CaPt$_5$As (R-3, No. 148) / r2SCAN / mean atomic volume: 17.4 Å3/atom
Y$_3$PtGe$_3$ (C2/m, No. 12) / r2SCAN / mean atomic volume: 21.4 Å3/atom